## Na5PO4Te (P4/nmm)
r²SCAN+D4 results
ε_s: 6.1

## ordered Cd0.25Hg0.25Zn0.5S (I-42m)
Stillinger-Weber (force field) results
softest optical mode frequency at q = 0 (negative if unstable): 98.73 1/cm

## WPbS2Se2 (P3m1), on the lattice of WSnS2Se2
r²SCAN+rVV10 results
⟨d_NN⟩: 2.596 Å
⟨d_NN⟩ (Pb site, 6-fold coordination): 2.620 Å

## RbNiO6I (P312)
LC-ωPBE results
calculated band-gap energy: 8.50 eV

## TaSSe, nanosheet, +1% uniaxial strain along a shortest lattice vector
r2SCAN meta-GGA results
remark: without LO-TO splitting
ω_max(Γ): 364 1/cm

## NaHCl2 (Pnnm), +4.5% uniaxial strain along [010], other dimensions held
HSE06 hybrid DFT results
calculated band-gap energy: 6.74 eV

## ordered SnS0.2Se0.8 (C2/m), at 3 GPa
r2SCAN meta-GGA results
calculated band-gap energy: 0.00 eV

## ZrFeCoSi (P4_222)
PET-OMat-S (machine-learned potential) results
elastic stiffness c11: 189.6 GPa
elastic stiffness c12: 195.8 GPa
elastic stiffness c13: 134.2 GPa
elastic stiffness c33: 208.7 GPa
elastic stiffness c44: 64.95 GPa

## LiIn2BiSe2 (I-4m2)
DFT (PBEsol) results
average DOS within approximately ±0.2 eV of the Fermi level: 0.115 states/eV per atom
G_VRH: 13.17 GPa
VRH Young's modulus: 34.79 GPa
elastic stiffness c11: 63.21 GPa
elastic stiffness c12: 21.26 GPa
elastic stiffness c13: 26.82 GPa

## La2RuTiO6 (P4/mmm)
AM05 results
average DOS within approximately ±0.2 eV of the Fermi level: 0.284 states/eV per atom

## Mg2AgH5 (Cmcm)
PBE0-1/3 results
softest optical mode frequency at q = 0 (negative if unstable): -340.9 1/cm

## NaSr2Fe2N3 (C2/c)
r2SCAN meta-GGA results
effective mass of electrons: 1.41 m₀

## Ir4AuSn5 (P4/mmm)
MACE-MPA-0 (machine-learned potential) results
remark: without LO-TO splitting
ω_max(Γ): 180 1/cm

## MgRuAgIn (P-42m)
vdW-DF-cx results
average DOS within approximately ±0.4 eV of the Fermi level: 0.441 states/eV per atom

## trinickel tetrasulfide (Fd-3m), at 12 GPa
WC results
average DOS within approximately ±0.4 eV of the Fermi level: 0.585 states/eV per atom

## ZrNbZn6 (Amm2)
SOGGA results
calculated band-gap energy: 0.00 eV

## Ga2BN3 (Imm2), at 2.5 GPa
HSE06 hybrid DFT results
calculated band-gap energy: 4.18 eV

## ordered AgCl0.5I0.5 (P3m1), +1% uniaxial strain along [11-20]
DFT (PBEsol) results
⟨ε_⊥⟩: -0.435 %

## orthorhombic MgSiN2 (Pna21), at 6 GPa
r2SCAN meta-GGA results
orientationally averaged effective hole mass (harmonic average): 1.403 m₀
median optical transition energy E_med: 10.12 eV

## Ni2In (P-3m1)
r2SCAN meta-GGA results
theoretical density: 9.518 g/cm3
⟨d_NN⟩: 2.553 Å
unit-cell parameter a: 4.226 Å
c: 5.238 Å
minimum nearest-neighbour distance for Ni: 2.524 Å

## Sc4ZnCuGa2 (P4/mmm)
SevenNet-0 (machine-learned potential) results
softest optical mode frequency at q = 0 (negative if unstable): 41.50 1/cm

## NbWCu2Rh2 (Imm2)
SevenNet-l3i5 (machine-learned potential) results
ΔH_f: -0.05 eV/atom

## La2Rh4FeAs3 (P-4m2)
HSE03 results
average volume per atom: 18.1 Å3/atom

## MgHfN2 (P3m1), -1.5% biaxial strain in the (11-20) plane
r2SCAN meta-GGA results
E(ε) − E(0): 6.941 meV atom⁻¹
average in-plane stress (tensile positive): -6.116 GPa